Q: What does DFT-r2SCAN give for SrAg2GaGe (space group Imm2)?
A: The abs(C_Q) for Ga is 13.0 MHz, the maximum gallium nuclear quadrupole resonance (NQR) frequency is 7.17 MHz, the germanium electric field gradient (V_zz) is 3.55 ×10²¹ V/m², the Ge quadrupolar asymmetry parameter η_Q is 0.86, the abs(C_Q) for Ge is 16.8 MHz and the maximum germanium nuclear quadrupole resonance (NQR) frequency is 2.62 MHz.